First-principles data

At the DFT-HSE06 level, InNiPdAl [F-43m, #216] shows a single-crystal elastic constant C44 of 41.40 GPa, a Poisson's ratio from the Hill-averaged bulk and shear moduli of 0.400, a polycrystalline longitudinal sound velocity of 4.696 km s⁻¹, a transverse sound velocity vt of the polycrystalline aggregate of 1.920 km s⁻¹ and a θD from the mean sound velocity of 263.4 K.